First-principles data

Within r2SCAN + SOC, Ca4Cu3Zn2P5 (P63/mmc) is found to have a magnitude of the valence-band spin splitting of 0.00 meV, a valence-band spin-splitting coefficient α of 0.00 eV Å, a conduction-band spin splitting of 0.00 meV and a SOC-induced spin-splitting parameter α (conduction band) of 0.00 eV Å.
HgHfSe2 (R3m) was studied in r2SCAN + SOC, where its magnitude of the valence-band spin splitting equals 0.00 meV and its conduction-band spin splitting equals 0.00 meV.
Within r2SCAN + SOC, Pb3PoO4Br2 (Amm2) is found to have a magnitude of the valence-band spin splitting of 2 meV, a conduction-band spin splitting of 57 meV and a SOC-induced spin-splitting parameter α (conduction band) of 0.83 eV Å.
Fr2CaBr2Cl2 (I4/mmm) was studied in r2SCAN + SOC, where its magnitude of the valence-band spin splitting equals 0.00 meV, its valence-band spin-splitting coefficient α equals 0.00 eV Å, its conduction-band spin splitting equals 0.00 meV and its SOC-induced spin-splitting parameter α (conduction band) equals 0.00 eV Å.
Within r2SCAN + SOC, C8H7IO (Cc) is found to have a magnitude of the valence-band spin splitting of 6 meV, a valence-band spin-splitting coefficient α of 0.11 eV Å and a conduction-band spin splitting of 6 meV.
Within r2SCAN + SOC, Na4HgSb2 (R-3m) is found to have a magnitude of the valence-band spin splitting of 0.00 meV, a valence-band spin-splitting coefficient α of 0.00 eV Å, a conduction-band spin splitting of 0.00 meV and a SOC-induced spin-splitting parameter α (conduction band) of 0.00 eV Å.
Within r2SCAN + SOC, LTON (P21) is found to have a magnitude of the valence-band spin splitting of 0.00 meV and a conduction-band spin splitting of 2 meV.
lithium triniobate (C2/c) was studied in r2SCAN + SOC, where its magnitude of the valence-band spin splitting equals 0.00 meV, its valence-band spin-splitting coefficient α equals 0.00 eV Å, its conduction-band spin splitting equals 0.00 meV and its SOC-induced spin-splitting parameter α (conduction band) equals 0.00 eV Å.
SbP2O7 (Pna21) was studied in r2SCAN + SOC, where its magnitude of the valence-band spin splitting equals 0.00 meV and its conduction-band spin splitting equals 0.00 meV.
Cs2PdICl3 (Amm2) was studied in r2SCAN + SOC, where its magnitude of the valence-band spin splitting equals 0.00 meV, its valence-band spin-splitting coefficient α equals 0.05 eV Å, its conduction-band spin splitting equals 0.00 meV and its SOC-induced spin-splitting parameter α (conduction band) equals 0.05 eV Å.
Within r2SCAN + SOC, TlPbScCl6 (P-31c) is found to have a magnitude of the valence-band spin splitting of 0.00 meV, a valence-band spin-splitting coefficient α of 0.00 eV Å, a conduction-band spin splitting of 0.00 meV and a SOC-induced spin-splitting parameter α (conduction band) of 0.00 eV Å.
Within r2SCAN + SOC, CaGa2Sb2O7 (R32) is found to have a magnitude of the valence-band spin splitting of 0.00 meV and a conduction-band spin splitting of 4 meV.
Within r2SCAN + SOC, tantalum dioxide chloride (Cmcm) is found to have a magnitude of the valence-band spin splitting of 0.00 meV, a valence-band spin-splitting coefficient α of 0.00 eV Å, a conduction-band spin splitting of 0.00 meV and a SOC-induced spin-splitting parameter α (conduction band) of 0.00 eV Å.
strontium monoselenide (R3m) was studied in r2SCAN + SOC, where its magnitude of the valence-band spin splitting equals 0.00 meV, its valence-band spin-splitting coefficient α equals 0.07 eV Å and its conduction-band spin splitting equals 0.00 meV.
LiLaCd2O4 (Cmcm) was studied in r2SCAN + SOC, where its magnitude of the valence-band spin splitting equals 0.00 meV, its valence-band spin-splitting coefficient α equals 0.00 eV Å, its conduction-band spin splitting equals 0.00 meV and its SOC-induced spin-splitting parameter α (conduction band) equals 0.00 eV Å.
Within r2SCAN + SOC, TeCl (C2/m) is found to have a magnitude of the valence-band spin splitting of 0.00 meV, a valence-band spin-splitting coefficient α of 0.00 eV Å, a conduction-band spin splitting of 0.00 meV and a SOC-induced spin-splitting parameter α (conduction band) of 0.00 eV Å.
Within r2SCAN + SOC, (C6H12N10)Cl2 (P-1) is found to have a magnitude of the valence-band spin splitting of 0.00 meV, a valence-band spin-splitting coefficient α of 0.00 eV Å, a conduction-band spin splitting of 0.00 meV and a SOC-induced spin-splitting parameter α (conduction band) of 0.00 eV Å.
V2WO8 (Cm) was studied in r2SCAN + SOC, where its magnitude of the valence-band spin splitting equals 0.00 meV and its conduction-band spin splitting equals 0.00 meV.
Nb2FeRuSb2 (Pm) was studied in r2SCAN + SOC, where its magnitude of the valence-band spin splitting equals 0.00 meV and its conduction-band spin splitting equals 0.00 meV.
Within r2SCAN + SOC, bismuthyl fluoride (Pbcm) is found to have a magnitude of the valence-band spin splitting of 0.00 meV, a valence-band spin-splitting coefficient α of 0.00 eV Å, a conduction-band spin splitting of 0.00 meV and a SOC-induced spin-splitting parameter α (conduction band) of 0.00 eV Å.
Within r2SCAN + SOC, BaCa2CdCl8 (P2/m) is found to have a magnitude of the valence-band spin splitting of 0.00 meV, a valence-band spin-splitting coefficient α of 0.00 eV Å, a conduction-band spin splitting of 0.00 meV and a SOC-induced spin-splitting parameter α (conduction band) of 0.00 eV Å.
Zr2I3Br3 (P-62m) was studied in r2SCAN + SOC, where its magnitude of the valence-band spin splitting equals 0.00 meV and its conduction-band spin splitting equals 0.00 meV.
Within r2SCAN + SOC, Li2SeO4·H2O (P21) is found to have a magnitude of the valence-band spin splitting of 1 meV and a conduction-band spin splitting of 0.00 meV.
Li8PbO6 (R-3) was studied in r2SCAN + SOC, where its magnitude of the valence-band spin splitting equals 0.00 meV, its valence-band spin-splitting coefficient α equals 0.00 eV Å, its conduction-band spin splitting equals 0.00 meV and its SOC-induced spin-splitting parameter α (conduction band) equals 0.00 eV Å.